Calculated properties

Within r2SCAN on HSE06 geometries, Be on Al's site next to Li on Al's site in wurtzite AlN in P63mc (charge -1, spin 1, about C1 symmetry, nucleus: Al with 4 N at 1.87 to 1.91 Å, 4.58 Å from the atom with the most spin) (remark: the isotropic part lacks core polarization) is found to have an isotropic hyperfine parameter a for ²⁷Al of -12.2 MHz and an axial part b of the aluminum-27 hyperfine interaction (A∥ = A_iso + 2b) of 0.36 MHz.